DFT results

alpha-cristobalite SiO₂ (101) surface carrying 4.9 × 10¹⁴ single silanols/cm², band of the Si-O stretch of OH bonded to Si (mixed with the bend of OH bonded to Si; motion of the slab's own bonds; the lower in wavenumber of 2 such; one mode per cell) at the reacting site after the step O-H* + HfCp2Cl2 → O-Hf(C5H5)2Cl* + HCl, in-plane cell area of 1.6 nm² by r2SCAN+rVV10 (remark: the product may have lower forms) → mean length of the bonds involved in the stretch 1.626 Å, interatomic force constant along the bond axis, from the Cartesian Hessian 26.8 eV/Å², contribution of the assigned motion to the band 43 %
pristine rutile SnO₂(110), reaction Sn(CF3COO)3* + CF3COOH(g) → Sn(CF3COO)4* + H* (on O) at a top Sn atom (originally bonded to 5 O), surface area of 1.29 nm² per cell by RPBE//r2SCAN+rVV10 (remark: not checked against measurements; a state may be metastable; crowded by its periodic images; sensitive to the slab's thickness) → reaction energy of ligand uptake 0.31 eV
Si/C co-substituted B1-Al₀.₇₅Sc₀.₂₅N (Si on 2.08% of cation sites, C on 2.08% of anion sites), fully relaxed Al₃₅Sc₁₂SiCN₄₇ supercell, one special quasi-random structure by r2SCAN+rVV10 (remark: not checked against measurements) → lattice constant a 4.172 Å
β-Si₃N₄, (Al_Si + Si_N) complex, N site with Si coordination number 3 and average bond distance 1.73 Å, supercell moment 0 μB for charge 0, 1 μB for charge -1, metastable atomic arrangement for charge -1 by HISS (remark: one charge is never the lowest (negative U); the pair isn't bound at some charges; such values missed their lab check) → vertical emission energy for radiative electron capture at charge state 0 0.28 eV, vertical optical transition energy for electron ionization at q = -1 3.09 eV, E_em for hole capture at q = -1 (vertical, if radiative) 3.54 eV, vertical photoionisation energy for hole release from charge state 0 6.35 eV